DFT results

- Cu3Al (space group Pmmn, No. 59), V_Al defect, with lattice parameters ordered a < b: DFT (r2SCAN) (remark: this method missed its lab check on diffusion in compounds; its lowest form is Cu vacancy plus Cu on Al's site) migration barrier counted from the lowest metastable state on its path (along b) 1.08 eV, saddle-point energy relative to the unreconstructed defect (along b) 0.95 eV, migration barrier (along c) 4.40 eV, activation energy of diffusion, formation plus migration (along c, stoichiometric crystal at 300 °C) 5.76 eV, migration barrier counted from the lowest metastable state on its path (along c) 4.24 eV
- vanadium adatom on the silicon/vanadium-terminated (0001) face of C40-type VSi2, ideal bulk-truncated surface: RPBE (remark: the same calculation in r2SCAN missed its lab check on pure metals' adatoms; its lowest form is V on Si's site plus Si adatom; a lower path may exist; uses lower magnetic states in which it wasn't relaxed; this ideal face wouldn't be stable in equilibrium; the path runs obliquely to this direction) migration barrier counted from the lowest metastable state on its path (along the faster of two perpendicular surface axes) 1.71 eV, saddle-point energy relative to the unreconstructed defect (along the faster of two perpendicular surface axes) 0.65 eV